[phonons alone in r²SCAN, at 300 K] CaBi2 [I4_1/amd]: electron MFP at 300 K from r²SCAN = 6.6 nm
[r2SCAN] Sc3CdC [Pm-3m]: atomic volume = 18.9 Å3/atom
[r2SCAN] Sn3As2 [R-3m]: Fermi velocity (RMS average) = 9.53 10⁵ m/s, ħω_p,a = 4.76 eV, plasma frequency along the b axis = 4.76 eV, plasma frequency for light polarized along c = 5.64 eV
[r2SCAN] Si11As4 (0001) surface [P-3m1]: surface energy = 0.03 J/m^2
[r²SCAN+U] Ti3O4 [Cmc2_1]: computed smallest direct gap = 0.74 eV
[r2SCAN] CsMgH3 [Pnma]: ΔHf = -0.27 eV per atom
[r²SCAN+rVV10] MgTe [P4_2/mnm]: net magnetic moment μ = 0.00 μ_B/atom
[Boltzmann equation in r²SCAN] CuGaSeS [I2_12_12_1]: fractional contribution of intermode tunnelling to κph at T = 300 K from the phonon Boltzmann equation in r2SCAN = 1.70 %, lattice thermal conductivity anisotropy ratio κ_max/κ_min at 300 K (BTE, r2SCAN) = 1.05, worst-direction phonon thermal conductivity kph at 300 K (Boltzmann transport, r2SCAN) = 6.92 W m⁻¹ K⁻¹, average relative linewidth ⟨Γ/ω⟩ at 300 K from the r2SCAN phonon Boltzmann equation = 2.27 %, average lattice thermal conductivity at 300 K from the Boltzmann transport equation with r2SCAN = 7.11 W m⁻¹ K⁻¹